{"formula": "trigonal Al2GaB3P6", "sg": "P3m1", "xc": "LDA", "remark": "doubtful: the gap is so narrow that the bands may be inverted", "directionally averaged hole effective mass (harmonic mean) [m0]": 0.360}
{"formula": "tetragonal B4Sb2AsP", "sg": "P-42m", "xc": "PBE", "directionally averaged hole effective mass (harmonic mean) [m0]": 0.265, "GH [GPa]": 104.1, "Hill-averaged Young's modulus [GPa]": 241.2, "c11 [GPa]": 224.5, "c12 [GPa]": 63.00}
{"formula": "MgZn3O4", "sg": "Cc", "case": "-2% biaxial strain in the (001) plane", "xc": "LDA", "directionally averaged hole effective mass (harmonic mean) [m0]": 0.711, "strain energy Es [meV/atom]": 4.307, "⟨σ∥⟩ (tension positive) [GPa]": -2.970}
{"formula": "CdLaYO4", "sg": "I4mm", "xc": "LDA", "directionally averaged hole effective mass (harmonic mean) [m0]": 1.141}
{"formula": "orthorhombic ZnSeO3", "sg": "Pbca", "xc": "PBE", "directionally averaged hole effective mass (harmonic mean) [m0]": 2.738}
{"formula": "C2SiN4", "sg": "Cc", "case": "+1.5% shear strain between [010] and [001]", "xc": "PBE", "remark": "doubtful", "directionally averaged hole effective mass (harmonic mean) [m0]": 1.131}
{"formula": "LiGeNO", "sg": "Pca21", "xc": "mBJ", "directionally averaged hole effective mass (harmonic mean) [m0]": 1.087}
{"formula": "MoSeTe", "sg": "P63mc", "case": "at 4 GPa", "xc": "LDA", "directionally averaged hole effective mass (harmonic mean) [m0]": 0.996}
{"formula": "triclinic TiSi2GeO8", "sg": "P-1", "case": "at 16 GPa", "xc": "GLLB-SC", "directionally averaged hole effective mass (harmonic mean) [m0]": 1.705}
{"formula": "hexagonal ordered InSe0.5S0.5", "sg": "P-6m2", "case": "-2% biaxial strain in the (0001) plane", "xc": "rev-vdW-DF2", "directionally averaged hole effective mass (harmonic mean) [m0]": 0.227, "strain energy Es [meV/atom]": 5.911, "⟨σ∥⟩ (tension positive) [GPa]": -1.704}
{"formula": "SnSSe", "case": "2D sheet, +2.25% uniaxial strain in its plane, at right angles to a shortest lattice vector, other dimensions held", "xc": "MS2", "directionally averaged hole effective mass (harmonic mean) [m0]": 0.404}
{"formula": "orthorhombic Mg2Ca2OF6", "sg": "Pmmn", "xc": "PW91", "remark": "doubtful", "directionally averaged hole effective mass (harmonic mean) [m0]": 9.043}
{"formula": "Mg2CdZn3Se6", "sg": "P3m1", "case": "+1% biaxial strain in the (11-20) plane, other dimensions held", "xc": "PBEsol", "directionally averaged hole effective mass (harmonic mean) [m0]": 0.376, "strain energy Es [meV/atom]": 1.703, "⟨σ∥⟩ (tension positive) [GPa]": 1.237}
{"formula": "tetragonal Ba2SrTi3O9 (barium strontium titanium oxide)", "sg": "P4mm", "case": "+1.5% biaxial strain in the (100) plane", "xc": "PBE", "directionally averaged hole effective mass (harmonic mean) [m0]": 1.361, "strain energy Es [meV/atom]": 3.015, "⟨σ∥⟩ (tension positive) [GPa]": 2.576}
{"formula": "orthorhombic HfGeO4", "sg": "Cmmm", "xc": "PBE", "directionally averaged hole effective mass (harmonic mean) [m0]": 1.742}
{"formula": "trigonal ordered Cd0.2Zn0.8S", "sg": "P3m1", "case": "-1% biaxial strain in the (0001) plane", "xc": "mBJ", "directionally averaged hole effective mass (harmonic mean) [m0]": 0.872}
{"formula": "GeTaVS6", "case": "2D sheet", "xc": "LDA", "remark": "doubtful: the gap is so narrow that the bands may be inverted", "directionally averaged hole effective mass (harmonic mean) [m0]": 0.908}
{"formula": "trigonal PbCdSe2 (lead cadmium selenide)", "sg": "P3m1", "xc": "PBE", "directionally averaged hole effective mass (harmonic mean) [m0]": 0.657}
{"formula": "AlNbC2", "sg": "P63mc", "xc": "PBEsol", "directionally averaged hole effective mass (harmonic mean) [m0]": 0.728}
{"formula": "orthorhombic Zr2Pb4Sb2O13", "sg": "Imm2", "case": "-3.6% uniaxial strain along [100]", "xc": "rSCAN", "remark": "doubtful", "directionally averaged hole effective mass (harmonic mean) [m0]": 1.090}
{"formula": "rhombohedral La4Hf3O12 (lanthanum hafnium oxide)", "sg": "R-3", "xc": "PBE", "directionally averaged hole effective mass (harmonic mean) [m0]": 1.186}
{"formula": "tetragonal ZnSn3O4 (zinc tin oxide)", "sg": "I4mm", "case": "-1% uniaxial strain along [001]", "xc": "r2SCAN+D3(BJ)", "directionally averaged hole effective mass (harmonic mean) [m0]": 1.018, "strain energy Es [meV/atom]": 0.198, "axial stress under uniaxial loading (tensile positive) [GPa]": -0.389}
{"formula": "monoclinic ordered GeS0.25Se0.25Te0.5", "sg": "Pm", "xc": "PBEsol", "directionally averaged hole effective mass (harmonic mean) [m0]": 0.220}
{"formula": "tetragonal ZrPbO2Se", "sg": "P4/mmm", "xc": "GLLB-SC", "directionally averaged hole effective mass (harmonic mean) [m0]": 0.194}
{"formula": "monoclinic ordered Ge1.5Si1.5N4", "sg": "Pm", "case": "-1% biaxial strain in the (001) plane", "xc": "PBEsol", "directionally averaged hole effective mass (harmonic mean) [m0]": 1.222, "strain energy Es [meV/atom]": 2.726, "⟨σ∥⟩ (tension positive) [GPa]": -3.822}
{"formula": "rhombohedral LaSb5O12", "sg": "R-3m", "case": "+2.4% biaxial strain in the (0001) plane", "xc": "PBEsol", "remark": "doubtful", "directionally averaged hole effective mass (harmonic mean) [m0]": 2.029}
{"formula": "GaBi3Al4O12", "sg": "R3", "xc": "r2SCAN", "directionally averaged hole effective mass (harmonic mean) [m0]": 2.708}
{"formula": "monoclinic ScCu2InO4 (scandium copper indium oxide)", "sg": "C2/m", "case": "+3% biaxial strain in the (010) plane", "xc": "PBEsol+U", "remark": "doubtful", "directionally averaged hole effective mass (harmonic mean) [m0]": 3.459}
{"formula": "TiO2-II", "sg": "Pbcn", "case": "+2% biaxial strain in the (100) plane", "xc": "GFN1-xTB (tight binding)", "directionally averaged hole effective mass (harmonic mean) [m0]": 1.290, "strain energy Es [meV/atom]": 6.808, "⟨σ∥⟩ (tension positive) [GPa]": 5.826, "measured": "unstrained TiO2 (anatase, I41/amd): hole mass = 0.8 m_e (298 K)"}
{"formula": "orthorhombic InAl2P3 (indium aluminum phosphide)", "sg": "Cmc2_1", "case": "-0.75% biaxial strain in the (001) plane", "xc": "PBE", "directionally averaged hole effective mass (harmonic mean) [m0]": 0.361, "strain energy Es [meV/atom]": 1.324, "⟨σ∥⟩ (tension positive) [GPa]": -1.263}
{"formula": "beta-K2SO4-type Ba2SiO4", "case": "at 3 GPa", "xc": "PBE", "remark": "doubtful", "directionally averaged hole effective mass (harmonic mean) [m0]": 2.622}
{"formula": "B3NP2", "sg": "Imm2", "case": "+2% biaxial strain in the (100) plane", "xc": "LDA", "directionally averaged hole effective mass (harmonic mean) [m0]": 0.299}